a-Si3N4 with an areal density of 4.3 per nm² for NH2 and 4.3 per nm² for NH, reaction N-H* + SiH3(NiPr2) → N-SiH2(NiPr2)* + H2 (SiH3(NiPr2) = (diisopropylamino)silane), supercell area of 1.16 nm² / r2SCAN+rVV10 (remark: its edge-sharing tetrahedra may be unusually reactive; one patch of a glass that a learned potential made; the slab has a lower form) / d_Si-N (new bond, product state) 1.71 Å / d_H-N (new bond, product state) 1.01 Å
a-SiO2 (4.1 OH/nm²), etch step (*O)2SiF2 + NH3(g) → (*O)SiF2(NH2) + *OH (NH3 breaking the Si-O back bond; once the site has reacted with 1 HF), Si site, starting coordination 2 F (1.57, 1.58 Å) + 2 O (1.59, 1.61 Å), rupture of the 1.59 Å bond, lateral cell area 1.45 nm² / r2SCAN+rVV10 (remark: one patch of a glass that a learned potential made; one site of one small amorphous model; other bonds change too; the surface is metastable, as it has a lower form) / length of the new silicon–nitrogen bond in the reaction product 1.71 Å / length of the new oxygen–hydrogen bond in the reaction product 1.00 Å
silicon (100)-(2×1) surface in which every dimer carries one NH2 group and one hydrogen atom (NH2 always on the same side of the row), reaction N-H* + SiMe3(NMe2) → N-SiMe3* + HNMe2 (SiMe3(NMe2) = (dimethylamino)trimethylsilane), supercell area of 1.18 nm² / r2SCAN+rVV10 / d_Si-N (new bond, product state) 1.73 Å